DFT results

## Be$_3$ZnS$_3$Se (R3m)
PBEsol results
calculated minimum direct band gap: 2.630 eV

## ordered AlSe$_{0.5}$S$_{0.5}$ (P$\bar{3}$m1), with the lattice vectors of Ga$_2$SeS
GW (G0W0@PBE) results
calculated minimum direct band gap: 3.291 eV